Computed values

Calculations on vanadium on the Si site in β-Si3N4 (P6_3/m) (charge -2, spin 3/2, about Cs symmetry, nucleus: V with 4 N at 1.98 to 2.00 Å, part of the defect and with the most spin) with PBEsol on HSE06 geometries (remark: not checked against measurements) yield a quadrupole coupling eQVzz/h of ⁵¹V of 8.91 MHz.